Task: estimate the PBE result for Ti at the Sc position in B2 ScAg (1 in 16).
Answer: electronic density of states near the Fermi level (within about 0.4 eV) 1.071 states/eV per atom

Task: estimate the LDA result for VCr₅Si₂ (space group P4̄m2, no. 115).
Answer: electronic density of states near the Fermi level (within about 0.4 eV) 0.638 states/eV per atom

Task: estimate the r2SCAN+rVV10 result for Bi at the Te position (next to 2 Mo and 1 V) in Mo₃VS₂Te₆ (space group Pmm2, no. 25) (16.7% Bi) (remark: doubtful: the average over energy may be far from the value at the Fermi level itself, and can even change the other way).
Answer: electronic density of states near the Fermi level (within about 0.4 eV) 0.320 states/eV per atom

Q: What does LDA give for Ga at the Sn position (site 3 of 6) in Sn₆C₅Ge (space group P3m1, no. 156) (16.7% Ga)?
A: The electronic density of states near the Fermi level (within about 0.4 eV) is 0.101 states/eV per atom.

Task: estimate the r²SCAN result for Ta₂Nb₃VN₆ (space group P3, no. 143).
Answer: electronic density of states near the Fermi level (within about 0.4 eV) 0.188 states/eV per atom and E_mix (ref. Ta₅VN₆ and Nb₅VN₆, both P6̄) 4.246 meV atom⁻¹

Task: estimate the PBEsol result for AuIn₄ (space group I4/mmm, no. 139).
Answer: electronic density of states near the Fermi level (within about 0.4 eV) 0.404 states/eV per atom

Task: estimate the PBEsol result for lanthanum titanium trioxide (LaTiO₃) (space group I4/mcm, no. 140).
Answer: electronic density of states near the Fermi level (within about 0.4 eV) 0.439 states/eV per atom

Task: estimate the PBEsol result for a neutral interstitial O atom in Ti₂CN (space group R3̄m, no. 166) (28-atom cell).
Answer: electronic density of states near the Fermi level (within about 0.4 eV) 0.298 states/eV per atom

Q: What does PBE give for Sb substituting for Sn in CdSnS3 (space group R32) (1 in 6)?
A: The electronic density of states near the Fermi level (within about 0.4 eV) is 0.103 states/eV per atom.

Task: estimate the PBE result for Ag at the Cu position (next to 3 Co and 9 Cu) in CoCu (space group P3̄m1, no. 164) (8.33% Ag).
Answer: electronic density of states near the Fermi level (within about 0.4 eV) 0.777 states/eV per atom, spin polarization P close to the Fermi level -55.48 %, cell spin magnetic moment 20.04 Bohr magnetons and largest on-site spin moment 1.767 Bohr magnetons

Task: estimate the PBE result for a neutral Ge antisite on the Si site (next to 2 Ge, 7 Si and 5 Ta) in Ta₃Ge₂Si₄ (space group C2, no. 5) (27-atom cell).
Answer: electronic density of states near the Fermi level (within about 0.4 eV) 0.313 states/eV per atom

Task: estimate the PBE result for Pb at the Zr position in HfZrCN (space group R3m, no. 160) (25% Pb).
Answer: electronic density of states near the Fermi level (within about 0.4 eV) 0.275 states/eV per atom

Task: estimate the optB88-vdW result for a neutral Pt monovacancy in TiPtSe₄ (space group P3̄m1, no. 164) (24-atom cell).
Answer: electronic density of states near the Fermi level (within about 0.4 eV) 0.471 states/eV per atom

Q: What does LDA give for a neutral vanadium monovacancy in MoVS₂Te₂ (space group P3m1, no. 156) (24-atom cell)?
A: The electronic density of states near the Fermi level (within about 0.4 eV) is 0.345 states/eV per atom, the cell spin magnetic moment is 0.000 Bohr magnetons and the largest on-site spin moment is 0.000 Bohr magnetons.

Task: estimate the PBE result for a neutral Hf antisite on the Nb site in Hf₃NbN₄ (space group Pm3̄m, no. 221) (32-atom cell) (remark: doubtful).
Answer: electronic density of states near the Fermi level (within about 0.4 eV) 0.352 states/eV per atom

Q: What does optB86b-vdW give for Pb at the Ag position (next to 6 Ag and 6 Al) in Ag₅Cu₂Al₅ (space group P3m1, no. 156) (6.67% Pb)?
A: The electronic density of states near the Fermi level (within about 0.4 eV) is 0.312 states/eV per atom.

Task: estimate the PBE result for Sr2TiReO6 (space group Fm-3m).
Answer: electronic density of states near the Fermi level (within about 0.4 eV) 0.344 states/eV per atom, spin polarization P close to the Fermi level 18.63 % and largest on-site spin moment 1.031 Bohr magnetons

Q: What does r²SCAN give for SnSi5C3Ge3 (space group P1)?
A: The electronic density of states near the Fermi level (within about 0.4 eV) is 0.087 states/eV per atom.

Task: estimate the PBE result for Cl at the N position (site 1 of 2) in HfZr₂CN₂ (space group Imm2, no. 44) (25% Cl).
Answer: electronic density of states near the Fermi level (within about 0.4 eV) 0.291 states/eV per atom

Q: What does LDA give for TiMoS₂Se₂ (space group P6̄m2, no. 187) (remark: doubtful)?
A: The electronic density of states near the Fermi level (within about 0.4 eV) is 0.391 states/eV per atom.

Q: What does PBE give for ordered Hf₀.₂₅Zr₀.₇₅N (space group Cmmm, no. 65)?
A: The electronic density of states near the Fermi level (within about 0.4 eV) is 0.332 states/eV per atom.

Q: What does PBEsol give for FePd5 (space group Cm) (remark: doubtful)?
A: The electronic density of states near the Fermi level (within about 0.4 eV) is 1.031 states/eV per atom and the spin polarization P close to the Fermi level is -33.59 %.

Q: What does optB88-vdW give for a neutral Hf monovacancy (site 1 of 2) in HfZrMoN₃ (space group P3m1, no. 156) (48-atom cell)?
A: The electronic density of states near the Fermi level (within about 0.4 eV) is 0.365 states/eV per atom.

Task: estimate the r²SCAN result for TiTaSi₄ (space group Amm2, no. 38).
Answer: electronic density of states near the Fermi level (within about 0.4 eV) 0.386 states/eV per atom